adsorbed Cr monomer on fully F-capped Si(111) (one F per topmost Si); rev-vdW-DF2 (remark: the same calculation in r2SCAN+rVV10 missed its lab check on barriers; an idealized termination); hopping diffusion barrier in the easiest direction 0.148 eV
single W adatom on the Cu(111) surface alloy with 25 at.% Ag in the outermost layer; DFT (PBEsol) (remark: not checked against measurements; the added element's arrangement is assumed); hopping diffusion barrier in the easiest direction 0.509 eV; barrier for exchange with a surface atom 0.776 eV
Re monomer on bare TaC(100); rev-vdW-DF2 (remark: the same calculation in r2SCAN+rVV10 missed its lab check on barriers; functionals disagree on its spin); hopping diffusion barrier in the easiest direction 0.256 eV
a single Cr adatom on Mg(0001); RPBE (remark: the same calculation in r2SCAN+rVV10 missed its lab check on barriers); hopping diffusion barrier in the easiest direction 0.001 eV